Calculated properties

interstitial H in amorphous InGaZnO4 (cooled at 3 K/ps), charge -1, with H bonded to Zn at 1.54 Å, and 2.39 Å from the nearest O
functional: r2SCAN meta-GGA
remark: a learned potential made the glass; this method's wavenumbers just missed their lab check
highest-frequency H vibrational mode (harmonic): 1844 cm^-1
Bader charge of H: -0.39 e